According to PET-MAD-S 1.6+D3(BJ) (machine-learned potential), the Sn$_{Bi}$ defect (site 2 of 2) in YScPt$_{2}$Bi$_{2}$ [P$\bar{4}$m2] (substituted fraction x = 1/8) has a substitution energy of -0.30 eV.
According to GGA-PBE, the P$_{O}$ defect (site 1 of 9) in La$_{5}$YO$_{9}$ [Cm] (substituted fraction x = 1/18) has a net spin moment of the cell of 1 μB and a largest spin moment on one atom of 0.715 μB.